r2SCAN predicts that intermetallic Ta2Os3Be (P63/mmc) has a cell volume per atom of 14.6 Å^3/atom. r2SCAN gives SbBO4 (I41/amd) a cell volume per atom of 9.0 Å^3/atom. r2SCAN+U+rVV10 predicts that Ti2Cl5 (titanium chloride) (Cm) has a heat of formation of -1.85 eV per atom. r2SCAN predicts that AgVO3 (C2/c) has a calculated direct band gap of 0.81 eV. r2SCAN+rVV10 predicts that Cs2PbPdCl6 (cesium lead palladium chloride) (Fm-3m) has a net magnetic moment μ of 0.00 Bohr magnetons per atom. r2SCAN gives TiRuP (titanium ruthenium phosphide) (P-62m) a rigidity modulus of 109.3 GPa and an E-modulus of 284 GPa. HSE06 predicts that SrGe(BO3)2 (R-3) has a net magnetic moment μ of 0.00 Bohr magnetons per atom. r2SCAN+rVV10 predicts that K2HgIBr3 (P21) has a ρ of 4.20 g cm⁻³ and a cohesion energy of 2.50 eV per atom. r2SCAN predicts that LaLuAl4 (F-43m) has a rigidity modulus of 45.7 GPa and an E-modulus of 114 GPa. r2SCAN predicts that La3Pt2 (R-3) has a heat of formation of -1.05 eV per atom. r2SCAN gives GdCu3O6 (C2/m) a heat of formation of -1.33 eV per atom. r2SCAN gives Co3V2O9 (cobalt vanadium oxide) (P-1) a cell volume per atom of 11.6 Å^3/atom. PBE predicts that Mg3V2B10 (magnesium vanadium boride) (Cmmm) has a ρ of 3.61 g cm⁻³, a cohesion energy of 5.55 eV per atom and an electronic density of states at the Fermi level N(E_F) of 0.11 per eV per atom. PBEsol+DMFT at 600 K predicts that CrB2O4 (P21/c) (double counting: following, kelvin: 600) has a DMFT magnetic-ion character of the band-edge states (lesser of the two edge values, 0 if there is no gap or a broad band defines it) of 65 % and a DMFT lasting moment m averaged over the Cr sites of 3.9 μ_B. r2SCAN predicts that ZnNiF4 (zinc nickel fluoride) (Cmmm) has a heat of formation of -2.42 eV per atom. r2SCAN+U+rVV10 predicts that BaMnO4B (Pnma) has a ρ of 5.04 g cm⁻³ and a decomposition energy (negative if stable) of -13 meV atom⁻¹.